{"formula": "CH3O adsorbed on Ir(100)", "case": "cell cross-section 1.19 nm^2", "xc": "optB88-vdW//rev-vdW-DF2", "adsorbate formation energy, averaged over all adsorbates at 8.4/nm², with respect to CH4(g), H2O(g) and H2(g) [eV]": 0.83, "adsorbate formation energy, averaged over all adsorbates at 10.1/nm², with respect to CH4(g), H2O(g) and H2(g) [eV]": 1.07}
{"formula": "monoclinic HfO2", "sg": "P21/c", "case": "defect pair of substitutional S on the O site and Cu in an interstitial position, charge 0, spin 1/2, on the O site with 3 Hf at a mean 2.08 Å, about C1 symmetry, nucleus: Hf with 7 O at 2.08 to 2.25 Å and 1 Cu at 2.84 Å, 2.84 Å from the atom with the most spin", "xc": "DD-PBE0 on HSE06 geometries", "remark": "this charge is never the stable one", "atomic spin population (Voronoi partitioning) [electrons]": 0.084}
{"formula": "4H-SiC", "case": "defect pair of substitutional F on the C site and substitutional Mg on the Si site, 4H stacking, q = -1, on lattice sites C (4 × Si, d = 1.89 Å) and Si (4 × C, d = 1.89–1.90 Å)", "xc": "r²SCAN", "2-atom average of the C net atomic charge (Bader) at 2.3 Å from the defect center [e]": -2.75, "Si Bader charge (one atom, 2.5 Å from the defect center) [e]": 2.86, "2-atom average of the Si net atomic charge (Bader) at 2.7 Å from the defect center [e]": 2.02, "C Bader charge (one atom, 2.8 Å from the defect center) [e]": -2.76, "2-atom average of the Si net atomic charge (Bader) at 2.9 Å from the defect center [e]": 2.75, "2-atom average of the C net atomic charge (Bader) at 3.1 Å from the defect center [e]": -2.76}
{"formula": "hydroxylated β-Ga2O3(010) (5.8 terminal OH/nm², 5.8 bridging OH/nm²)", "case": "C atom (in C4H10Ga; bonded to 3 H and C; C-C 1.54 Å) of the adsorbed product of the step O-H* + GaEt3 → O-GaEt2* + C2H6, surface concentration Γ = 0.73 nm⁻²", "xc": "HSE06 ΔSCF on r²SCAN+rVV10 geometries", "remark": "not checked against measurements; the product may have lower forms", "carbon 1s core-electron binding energy shift (ΔCEBE) relative to the C site bonded to 3 H and one C in gaseous Ga(C2H5)3 [eV]": -0.78}
{"formula": "cubic AlAs", "case": "defect pair of an Al monovacancy and H in an interstitial position, trigonal C_3v center, charge q = 0", "xc": "r²SCAN", "remark": "the ground state's spin is unsure", "length of the H–As bond at the defect center in a supercell of 64 lattice sites with single-k-point sampling [angstrom]": 1.512, "total spin moment m_spin [μB]": 2}
{"formula": "Ga-site-doped GaP (F-43m) with 7.7×10²⁰ Mg atoms per cm³ (3.12% of that sublattice)", "case": "periodic charge-neutral doping, pristine r2SCAN lattice constants, SOC not included", "xc": "LAK on r²SCAN geometries", "remark": "not checked against measurements", "depth of the Fermi level below the VBM (pristine host, same hole density, compensating jellium) [eV]": 0.207}
{"formula": "(CH3)2NNH2 adsorbed on Ru(0001) with an O precoverage of 9.8 nm⁻²", "case": "cell cross-section 1.02 nm^2", "xc": "rev-vdW-DF2", "shortest interfacial N–Ru bond, adsorbate N to surface Ru [angstrom]": 2.19, "longest intra-adsorbate C-N bond length [angstrom]": 1.49, "adsorbate N–N bond length [angstrom]": 1.49}
{"formula": "the reaction SiF3* → SiF2* + F* on Pt(111)", "xc": "optB88-vdW//rev-vdW-DF2", "remark": "the same calculation in rev-vdW-DF2 missed its lab check", "forward activation barrier from the adsorbed reactant [eV]": 1.80}
{"formula": "wurtzite AlN", "case": "substitutional Hg on the Al site, charge +1, spin 1, about Cs symmetry, nucleus: Hg with 4 N at 2.11 to 2.26 Å, part of the defect, 2.26 Å from the atom with the most spin", "xc": "HSE", "remark": "the isotropic part lacks core polarization", "smallest principal ¹⁹⁹Hg hyperfine interaction constant by absolute value [MHz]": -1469, "middle principal ¹⁹⁹Hg hyperfine interaction constant by absolute value [MHz]": -1471, "Hg-199 hyperfine principal value with the largest modulus [MHz]": -1608}
{"formula": "reaction Cu(P(CH3)3)(acac)* → Cu(acac)* + P(CH3)3* on Al-terminated θ-CuAl2(001) precovered with 1.6 acac per nm²", "case": "1.83 nm² cell, acac: acetylacetonate", "xc": "harmonic transition-state theory on optB88-vdW//rev-vdW-DF2", "remark": "the same calculation in rev-vdW-DF2 missed its lab check on clean surfaces' barriers; the surface itself rearranges; an adsorbed state may be short-lived; it may split as it lands; the saddle has no imaginary mode on a rigid slab; may be too fast, as any rise to the separated fragments isn't counted", "log10 of the forward rate constant in s⁻¹ at 200 °C": 5.4, "log10 of the forward rate constant in s⁻¹ at 300 °C": 6.6, "log10 of the forward rate constant in s⁻¹ at 400 °C": 7.5}
{"formula": "gas-phase addition pathway from Nb((CH3)3CN)(N(CH3)2)3 + N2H4 to Nb((CH3)3CNH)(N(CH3)2)3(NH2NH)", "xc": "ωB97M-V//ωB97X-D3(BJ)", "κ_Eckart (highest TS, 100 °C)": 6.7, "κ_Eckart (highest TS, 200 °C)": 2.9, "κ_Eckart (highest TS, 300 °C)": 2, "κ_Eckart (highest TS, 400 °C)": 1.6}
{"formula": "a 2-atom Mg cluster on monolayer h-BN", "case": "lowest flat-lying form", "xc": "r²SCAN+rVV10", "min. d(Mg–Mg), intracluster [angstrom]": 3.48, "distance to the nearest surface N atom [angstrom]": 3.74, "net Bader charge of the cluster [e]": 0.10, "net Hirshfeld spin moment of the cluster [μB]": 0.0, "metal–support adhesion energy of the whole cluster, with the free cluster held in its adsorbed shape (positive if bound) [eV]": 0.29}
{"formula": "rutile SnO2", "sg": "P42/mnm", "case": "substitutional Co on the Sn site, charge 0, spin 1/2, about D2h symmetry, nucleus: Sn with 6 O at 2.04 to 2.11 Å, 3.66 Å from the atom with the most spin, mean of 4 alike", "xc": "r²SCAN on HSE06 geometries", "remark": "the isotropic part lacks core polarization", "Fermi contact term of the ¹¹⁹Sn hyperfine interaction [MHz]": 15.5, "¹¹⁹Sn dipolar hyperfine coupling T (A∥ = a_iso + 2T) [MHz]": 0.91}
{"formula": "OH-terminated α-cristobalite SiO2(101) with 4.9 single Si-OH groups per nm²", "case": "band of the antisymmetric C-H stretch of CH3 bonded to Si (4 modes per cell) at the reacting site after the step O-H* + SiMe3(NEt2) → O-SiMe2(NEt2)* + CH4, supercell cross-section 1.6 nm²", "xc": "rev-vdW-DF2", "remark": "such values missed their lab check in r2SCAN+rVV10; the product may have lower forms", "mean harmonic wavenumber weighted by IR intensity [cm⁻¹]": 3016}
{"formula": "CF4* → CF3* + F* on W(110)", "xc": "optB88-vdW//rev-vdW-DF2", "remark": "the same calculation in rev-vdW-DF2 missed its lab check", "forward activation barrier from the adsorbed reactant [eV]": 1.12, "transition-state energy relative to the gas-phase reactant [eV]": 0.92}
{"formula": "first transition state in the aqueous oxidation of the Si-Si bond of Si(SiH3)(OH)2-SiH3 (a cluster model of silicon) by HO2⁻", "case": "4 further explicit waters, etchant at 1 mol/L, multistep oxidation; at this point: Si-O forms", "xc": "B3LYP-D4/C-PCM", "Si(central)–Si(leaving) bond length [angstrom]": 2.346, "imaginary frequency (absolute value) [cm⁻¹]": 64, "length of the partially formed Si-O bond [angstrom]": 2.310, "forming bond–leaving group bond angle [deg]": 77}